rutile SnO2 in P42/mnm, Tc on Sn's site, charge +1, spin 1, about C2h symmetry, nucleus: O with 1 Tc at 1.99 Å and 2 Sn at 2.09 to 2.10 Å, 1.99 Å from the atom with the most spin, mean of 2 alike by HSE06 hybrid DFT -> ¹⁷O A<sub>iso</sub> -1.77 MHz, axial component of the ¹⁷O hyperfine tensor, (A∥ − A<sub>iso</sub>)/2 -4.48 MHz, C<sub>Q</sub>(¹⁷O) 5.90 MHz, electric field gradient asymmetry parameter 0.16, spin density integrated over the atom's Voronoi cell 0.084 electrons, PAW-sphere s spin population of the atom 0.001 electrons
freestanding (001)-oriented Hf<sub>0.5</sub>Zr<sub>0.5</sub>O<sub>2</sub> thin film 6 cation layers thick, cut from the ferroelectric orthorhombic Pca2_1 phase, polar axis ∥ c, Hf–Zr alternating planes, 1×2 cell, 2(OH⁻ on +P face + H⁺ on −P face), 2 Sm on Hf and 1 V_O per 53 Å² cell, dopants at the +P surface, in its outermost cation layer by r2SCAN+rVV10 (remark: not checked against measurements; includes a lasting rearrangement of the host; sensitive to the arrangement of H; the k-mesh can miss a band edge; 4f levels left out) -> IP of the P+ surface 6.24 eV, VBM depth below the vacuum level of the negative polar face 5.55 eV, electron affinity (positive polarization face) 2.37 eV, electron affinity of the negative polar surface 1.68 eV, computed electronic band gap (counting any surface states) 3.9 eV
MoSi<sub>2</sub>(110) surface step CH<sub>3</sub>CCH(a) → CH<sub>2</sub>CCH(a) + H(a) (tetragonal phase, Mo/Si-terminated) by rev-vdW-DF2 (remark: not checked against measurements) -> energy change of the surface reaction, each species adsorbed on its own 0.54 eV
surface reaction BH<sub>2</sub>OC(CH<sub>3</sub>)(CHC(CH<sub>3</sub>)(O))_ads → acac_ads + BH<sub>2</sub>_ads on Rh(211), acac: acetylacetonate by harmonic transition-state theory on rev-vdW-DF2 (remark: this method missed its lab check on barriers; a lower, chelated state may have been missed) -> log10 of the forward rate coefficient in s⁻¹ at 200 °C 4.7, log10 of the forward rate coefficient in s⁻¹ at 300 °C 6.2, log10 of the forward rate coefficient in s⁻¹ at 400 °C 7.3
reaction 5 Ti(N(CH3)2)4(g) + 3 SiH4(g) → Ti5Si3(s) + 20 CH3NCH2(g) + 16 H2(g) by ωB97M-V with measured sublimation enthalpies and rev-vdW-DF2's formation energy of the solid (remark: this method missed its lab check) -> ΔH<sub>rxn</sub>(298 K) 20.01 eV
neutral Hf–O bond hydrolysis in HfF<sub>3</sub>–OHf(OH)<sub>3</sub> (HfO<sub>2</sub> cluster model) in water, hydrolysis in pure water, 3 additional explicit water molecules by PBE0-D3(BJ)/SMD//B3LYP-D4 (remark: this method missed its lab check; includes the metal's uptake of water; the metal may hold too few waters; forms with a further bridge, which can be much lower, were left out) -> relative Gibbs energy of the pre-reactive complex (25 °C, separated reactants as zero) -111.0 kJ mol⁻¹, G(TS) − ΣG(isolated reactants) for Hf–O bond cleavage at 25 °C -53.0 kJ mol⁻¹, Gibbs free energy change from the separated reactants to the product complex at 25 °C -75.1 kJ mol⁻¹
gas-phase silylation TaH3Cp2 + Si2H6 → TaH2(SiH3)Cp2 + SiH4 by r2SCAN-D4//ωB97X-D3(BJ) (remark: not checked against measurements) -> enthalpy of reaction at 298 K -33.1 kJ mol⁻¹
β-ZrF<sub>4</sub>(100) plus one ZrF<sub>4</sub> formula unit, reaction Zr(OCH3)3* + F* → ZrF(OCH3)3(g) at the added Zr atom (originally bonded to 6 F), A = 1.54 nm² per surface cell by rev-vdW-DF2//r2SCAN+rVV10 (remark: not checked against measurements) -> energy required for desorption of the etch product 2.49 eV
aluminum vacancy with 2 incorporated hydrogen atoms near the interface of amorphous Al<sub>2</sub>O<sub>3</sub> on amorphous InGaZnO<sub>4</sub>, 1.8 Å from interface 1 on the amorphous Al<sub>2</sub>O<sub>3</sub> side by HSE06 hybrid DFT (remark: one site in one model) -> total spin magnetic moment (q = +1) 0.00 Bohr magnetons
CH<sub>2</sub>C(O)CHC(CH<sub>2</sub>)O(a) → CH<sub>2</sub>C(O)CHC(CH)O(a) + H(a) on the Ir(100) facet by r2SCAN+rVV10//rev-vdW-DF2 (remark: the same calculation in rev-vdW-DF2 missed its lab check) -> intrinsic activation energy of the surface step, from the adsorbed reactant 0.63 eV
F⁻-induced rupture of the Si–Si bond in the model silicon cluster SiH<sub>2</sub>F-SiH<sub>3</sub> in water with NH<sub>4</sub>⁺ present, 3 additional explicit water molecules, 1 M preassociated etchant, associative pathway by r2SCAN-D4/SMD//B3LYP-D4 (remark: this method missed its lab check; no saddle was found, so a constrained structure stands in for it) -> ΔG<sub>TS1</sub> relative to the sum of the isolated reactants (Si–F bond making, T = 25 °C) 27.5 kJ mol⁻¹
low-density non-crystalline InGaZnO<sub>4</sub> (mass density 4.75 g/cm³), hydroxyl's O at interstitial H (charge +1) by r2SCAN meta-GGA (remark: such values missed their lab check; a learned potential made the glass; some sites aren't minima in HSE06; some sites include a lasting rearrangement of the glass) -> ¹⁷O NMR quadrupolar coupling magnitude abs(C_Q), averaged over 33 sites 5.87 MHz, ¹⁷O C_Q magnitude (min of 33 sites) 3.62 MHz, highest absolute value of C_Q(¹⁷O) across 33 sites 7.84 MHz, site-to-site variation in the absolute ¹⁷O quadrupole coupling constant C_Q (1σ, 33 sites) 1.08 MHz
ZrAl<sub>3</sub> in I4/mmm, D0₂₃, shear on the (001) plane in the [110] direction, remaining stress components relaxed to zero by r2SCAN meta-GGA -> shear force per unit deformed area at 19.2% shear strain 13.6 GPa, shear force per unit deformed area at 21% shear strain 13.4 GPa, shear force per unit deformed area at 24.5% shear strain 11.9 GPa
the reaction N2O* → NO* + N* on Mo(110) precovered with 2.3 (Cp) per nm², 1.75 nm² cell by harmonic transition-state theory on optB88-vdW//rev-vdW-DF2 (remark: the same calculation in rev-vdW-DF2 missed its lab check on clean surfaces' barriers; an adsorbed state may be short-lived; it may split as it lands) -> log10 of the forward rate coefficient in s⁻¹ at 200 °C 8.5, log10 of the forward rate coefficient in s⁻¹ at 300 °C 9.3, log10 of the forward rate coefficient in s⁻¹ at 400 °C 9.9
Si<sub>4</sub>O<sub>5</sub>N<sub>2</sub>/Si(001), O atom (bonded to 2 Si at 1.63 to 1.64 Å with an angle of 130°; 0.2 Å from the defect's centre; 3.2 Å into the amorphous Si4O5N2 from the interface) at an N vacancy (charge 0; spin moment 1 μB; 3.0 Å into the amorphous Si4O5N2 from the interface) in a stack by PBEsol ΔSCF on HSE06 geometries (remark: atoms' shifts narrowly missed their lab check; one small model of the interface; the mean of any spin-split line; atoms move off their sites) -> O 1s CLS vs. mean BE inside defect-free a-Si<sub>4</sub>O<sub>5</sub>N<sub>2</sub> -0.61 eV
single Ag adatom at a square-microfacet (A-type) step on the Au(111) surface by DFT (PBEsol) (remark: the same calculation in r2SCAN+rVV10 missed its lab check on metal adatoms) -> step-foot adsorption energy, E<sub>ads</sub> = E(slab+atom) − E(slab) − E(atom) -3.041 eV
amorphous In-Ga-Zn oxide (In:Ga:Zn = 1:3:6), Ga atom (neighbours O at 1.84, 1.88 and 1.95 Å; H at 1.54 Å; nearest metal Zn at 2.86 Å; 1.54 Å from the defect) at an O vacancy holding one H (charge -1; as H on metal; the missing O was bonded to 2 Ga and 1 Zn; nearest metals Ga at 1.7 Å, Zn at 1.9 Å, Ga at 2.5 Å, Zn at 3.2 Å and Ga at 3.3 Å) by HSE06 ΔSCF on r2SCAN geometries (remark: not checked against measurements; a learned potential made the glass; it may ionize in a larger cell; metals trap two of the electrons, and in HSE06 such forms are almost never as stable as charge +1; without the cell's charged background, about 0.2 eV higher per unit of positive charge) -> Ga 2p binding energy relative to the average for gallium in the defect-free film -0.06 eV
Ti in P6<sub>3</sub>/mmc, interstitial zinc diffusion by optB86b-vdW on r2SCAN geometries (remark: not checked against measurements) -> dissolution energy of Zn at the rate-limiting saddle point (reference: bulk zinc) 2.38 eV, E<sub>int</sub> − E<sub>min</sub>, with E<sub>int</sub> for the true interstitial and E<sub>min</sub> for the lowest-energy form, on a host site 0.44 eV
H<sub>3</sub>PO<sub>4</sub>-promoted Si–O bond cleavage by water in the titanium silicate cluster Si(OH)<sub>3</sub>-OTi(OH)<sub>3</sub> in aqueous solution, associative pathway, 3 additional explicit waters, etchant concentration 1 mol/L by ωB97M-V/C-PCM//B3LYP-D4 (remark: this method missed its lab check; the change with temperature is unreliable; the metal has fewer neighbors than in many solids, so may react far more easily than its film; the metal may hold too few waters; forms with a further bridge, which can be much lower, were left out) -> log10 k (Eyring, per bond, k in s⁻¹, 80 °C, 1 M etchant) 1.4, log10 k (Eyring, per bond, k in s⁻¹, 160 °C, 1 M etchant) 3.4
single N<sub>2</sub> molecule on free-standing graphene with a 6-atom ring vacancy, chemisorbed by RPBE-D3(0) on r2SCAN+rVV10 geometries (remark: one such state, which may not be the lowest) -> largest antiparallel local magnetic moment (magnitude, within the PAW sphere) 0.53 Bohr magnetons, μ<sub>max</sub> (PAW sphere) 0.53 Bohr magnetons
α-quartz SiO<sub>2</sub>(10-10) with 7.6 × 10¹⁴ vicinal silanols cm⁻², etch step (*O)Si(OH)3 + H2O(g) → *OH + Si(OH)4(g) (H2O breaking the last Si-O back bond, with a neighbouring group of the surface as the proton's relay; once the site has reacted with 2 H2O), 1.31 nm² slab model by rev-vdW-DF2//r2SCAN+rVV10 (remark: r2SCAN+rVV10 missed its lab check on barriers) -> E(TS) − E(adsorbed reactants) 1.89 eV, ΔE<sub>TS</sub> vs. isolated reactants 1.12 eV, reverse activation energy relative to the adsorbed products 1.41 eV
PH adsorbed on Al/Cu-terminated θ-CuAl2(101) by rev-vdW-DF2 -> sum of net atomic Bader charges over the adsorbate -1.06 e, change in work function due to adsorption of one adsorbate per 1.41 nm² -0.05 eV, highest harmonic vibrational frequency of the adsorbate 2273 cm⁻¹
O vacancy capturing one H in amorphous In-Hf-O (In:Hf = 5:1), site-averaged by HSE06 (relaxed in HSE06) (remark: a learned potential made the glass; not checked against measurements; leaves out levels buried in the valence band, so may be too shallow; some of its traps are shallow in r2SCAN, and may ionise in a larger cell) -> filled KS defect level referenced to the conduction-band minimum, charge -1 -0.85 eV
step WOF<sub>4</sub>* + H* -> WOF<sub>3</sub>* + HF* on Si-terminated tetragonal WSi<sub>2</sub>(112) at 7.2 H per nm² precoverage, lateral cell area: 1.24 nm² by harmonic transition-state theory on rev-vdW-DF2 (remark: this method missed its lab check on clean surfaces' barriers; the layer rearranges into a higher form than its reference, and a lower one may exist; may be too fast, as any rise to the separated fragments isn't counted) -> 200 °C forward rate constant per site at unit coverages, log10(k/s⁻¹) -0.9, 300 °C forward rate constant per site at unit coverages, log10(k/s⁻¹) 1.6, 400 °C forward rate constant per site at unit coverages, log10(k/s⁻¹) 3.3
2H-AlN, (Ge<sub>Al</sub> + S<sub>N</sub>) complex, net charge -2 e by r2SCAN meta-GGA (remark: such values missed their lab check, which had only other elements) -> initial-state Al 2p core-level binding energy shift relative to the pristine crystal for an atom 2.7 Å from the defect center -0.35 eV, initial-state Al 2p core-level binding energy shift relative to the pristine crystal for an atom 2.9 Å from the defect center -0.97 eV, initial-state Al 2p core-level binding-energy shift relative to the perfect crystal, averaged over 2 atoms 3.0 Å from the defect center -0.26 eV, initial-state Al 2p core-level binding energy shift relative to the pristine crystal for an atom 3.3 Å from the defect center -1.05 eV, initial-state Al 2p BE shift vs. pristine bulk (one atom at 3.4 Å from the defect center, lower-valued of 2 distinct environments there) -1.36 eV, initial-state Al 2p core-level binding energy shift relative to the pristine crystal for an atom 3.4 Å from the defect center (higher value of 2 inequivalent site types at that distance) -1.29 eV
HfSiO<sub>4</sub> in I4<sub>1</sub>/amd, Fe<sub>Hf</sub> center, charge -2, spin 2, about D2d symmetry, nucleus: Si with 4 O at 1.60 to 1.64 Å, 2.99 Å from the atom with the most spin, mean of 2 alike by HSE06 hybrid DFT -> spin density integrated over the atom's Voronoi cell 0.000 electrons
4H-SiC, (Al<sub>Si</sub> + P<sub>Si</sub>) complex, lowest-energy structure taken separately for each charge by HSE06 hybrid DFT (remark: not checked against measurements) -> change in defect formation energy at -1.5% volumetric strain under hydrostatic deformation, charge state 0 18 meV, change in defect formation energy at +1.5% volumetric strain under hydrostatic deformation, charge state 0 -18 meV, E<sub>form</sub>(ε<sub>biax</sub> = -2%) − E<sub>form</sub>(ε<sub>biax</sub> = 0), (001) plane, q = 0 55 meV, E<sub>form</sub>(ε<sub>biax</sub> = +2%) − E<sub>form</sub>(ε<sub>biax</sub> = 0), (001) plane, q = 0 -66 meV, formation enthalpy change of the defect in charge state 0 with uniaxial loading along [100] to -1% strain, preferred orientation 7 meV, formation enthalpy change of the defect in charge state 0 with uniaxial loading along [100] to +1% strain, preferred orientation -20 meV
pristine Co(0001), ordered monolayer of the thiol C18H38S (R-SH → RS* + ½ H2, R = octadecyl), 3.81 molecules/nm², 1 per cell by rev-vdW-DF2 -> gauche defect count of the molecular tails 0 per cell, mean number of surface anchoring bonds 3 per molecule, mean bond length between adsorbate S and surface Co 2.24 angstrom
a bilayer of GaSe-type GaInSe2 (Se-Ga-In-Se from the bottom) in AbbA BccB stacking, sites lettered from the bottom, anions in capitals by rev-vdW-DF2 (remark: not checked against measurements) -> VBM relative to the vacuum level above -5.954 eV, conduction band minimum relative to the top vacuum level -5.030 eV
zinc-blende InP in F-43m, C on P's site next to a vacancy of P, charge +1, spin 1/2, about Cs symmetry, nucleus: In with 4 P at 2.55 to 2.59 Å, 4.11 Å from the atom with the most spin, mean of 2 alike by HSE06 hybrid DFT (remark: this charge is never the stable one; the isotropic part lacks core polarization) -> principal ¹¹⁵In hyperfine coupling constant of smallest magnitude 53.0 MHz, intermediate-magnitude principal value of the ¹¹⁵In hyperfine tensor 54.0 MHz, principal ¹¹⁵In hyperfine coupling constant of largest magnitude 64.2 MHz
InAs(110) surface without adsorbates, reaction CBr4(g) → CBr3* + Br* (dissociative adsorption; CBr3 goes to the In atom and Br to the As atom) at two bonded surface atoms (bare In and bare As), lateral cell area of 1.57 nm² by transition-state theory on RPBE//r2SCAN+rVV10 (remark: r2SCAN+rVV10 missed its lab check on barriers; other bonds change too; the saddle may be that of another motion) -> lg(r/s⁻¹) per free surface site, gas → TS, 1 Torr, 400 °C -3.7, lg(r/s⁻¹) per free surface site, gas → TS, 1 Torr, 550 °C -2.6, lg(r/s⁻¹) per free surface site, gas → TS, 1 Torr, 700 °C -1.8
a free-standing (001) film of 6 cation layers cut from monoclinic (P21/c) Hf0.5Zr0.5O2, Hf and Zr in alternate planes, 2×1 cell, bare, doped with 1 Ca for Hf and 1 O vacancy per 53 Å² cell, dopants in the second cation layer at the face with the lower vacuum level before doping by one-shot HSE06 on r2SCAN+rVV10 orbitals and geometries (remark: not checked against measurements; the k-mesh can miss a band edge) -> ionization potential, face with the higher vacuum level before doping 8.88 eV, ionisation energy at the face with the lower vacuum level before doping 8.94 eV, electron affinity at the face with the higher vacuum level before doping 3.70 eV, electron affinity at the face with the lower vacuum level before doping 3.77 eV, computed electronic band gap (counting any surface states) 5.2 eV